Calculations on Mo(CO)₂(ads) → Mo(CO)(ads) + CO(ads) on hexagonal MoSi₂(10-11) (Si termination) with harmonic transition-state theory on optB88-vdW//rev-vdW-DF2 (remark: the same calculation in rev-vdW-DF2 missed its lab check on barriers; the surface itself rearranges; only an estimate, as no saddle converged) yield a base-10 logarithm of the forward reaction rate constant in s⁻¹ at 200 °C of 4.6, a base-10 logarithm of the forward reaction rate constant in s⁻¹ at 300 °C of 6.0 and a base-10 logarithm of the forward reaction rate constant in s⁻¹ at 400 °C of 7.0.